Simulation summary

- SeZn, Zn-site Ba (Ba_Zn): r2SCAN minimum Ba–Se interatomic distance in charge state +1 2.91 Å, barium displacement from the lattice site in the +1 charge state 1.00 Å